Calculations on tetragonal Fe8Co2SnSi in #139 with r2SCAN meta-GGA yield a D(E) averaged from about 0.4 eV below to about 0.4 eV above EF of 0.600 states/eV per atom, a spin polarisation near the Fermi level of -46.21 % and a max. atomic spin moment ms of 2.979 μ_B. With r2SCAN meta-GGA, we obtain for tetragonal Pt3RhCu2Al6 in #107 (ε_biax = +2% in the (001) plane, all other strains zero) a D(E) averaged from about 0.4 eV below to about 0.4 eV above EF of 0.333 states/eV per atom, a strain energy Es of 11.91 meV per atom and an average of the two in-plane principal stresses (tension taken as positive) of 6.732 GPa. With r²SCAN+SOC, we obtain for A15 Nb3Ir a D(E) averaged from about 0.4 eV below to about 0.4 eV above EF of 0.670 states/eV per atom. With r2SCAN meta-GGA, we obtain for A15 Nb3Pt in #223 a D(E) averaged from about 0.4 eV below to about 0.4 eV above EF of 1.052 states/eV per atom, a G_Hill of 88.40 GPa, a Young's modulus E in the Hill approximation of 233.6 GPa, a C11 of 398.6 GPa, a C12 of 126.9 GPa and a C44 of 65.85 GPa. Calculations on monoclinic La2MgScNi4Ga4 in #12 with DFT (PBEsol) yield a D(E) averaged from about 0.4 eV below to about 0.4 eV above EF of 0.749 states/eV per atom, a G_Hill of 25.28 GPa, a Young's modulus E in the Hill approximation of 69.53 GPa, a highest Γ-point phonon frequency of the simulation cell of 283.7 cm⁻¹, a ΔE_mix vs. P-3m1 LaScNi2Ga2 and P-3m1 LaMgNi2Ga2 of 8.951 meV per atom and a Voigt-Reuss-Hill Poisson ratio ν_VRH of 0.375. Calculations on Pt2Pd3Cu in P4/mmm with vdW-DF2 yield a D(E) averaged from about 0.4 eV below to about 0.4 eV above EF of 1.545 states/eV per atom. Calculations on orthorhombic SmNi2P2 in #69 with DFT (PBEsol) yield a D(E) averaged from about 0.4 eV below to about 0.4 eV above EF of 1.724 states/eV per atom and a max. atomic spin moment ms of 5.417 μ_B. With r²SCAN+rVV10, we obtain for orthorhombic MgTa2O5 in #63 a D(E) averaged from about 0.4 eV below to about 0.4 eV above EF of 0.123 states/eV per atom. Calculations on ZrNbTi2Ge2 in I4mm with HISS yield a D(E) averaged from about 0.4 eV below to about 0.4 eV above EF of 0.556 states/eV per atom. With r²SCAN+D3(BJ)-ATM, we obtain for orthorhombic LaAu2ZnCd in #22 a D(E) averaged from about 0.4 eV below to about 0.4 eV above EF of 0.490 states/eV per atom and a ΔE_mix vs. I4/mmm LaAu2Zn2 and I4/mmm LaAu2Cd2 of 21.75 meV per atom. With DFT (PBEsol), we obtain for FeRh3Ga2 in P4/mmm a D(E) averaged from about 0.4 eV below to about 0.4 eV above EF of 0.581 states/eV per atom, a spin polarisation near the Fermi level of -52.65 %, a highest Γ-point phonon frequency of the simulation cell of 255.9 cm⁻¹ and a max. atomic spin moment ms of 3.171 μ_B. Calculations on tetragonal Ta8AlGaGe2 in #89 with vdW-DF2 yield a D(E) averaged from about 0.4 eV below to about 0.4 eV above EF of 0.663 states/eV per atom.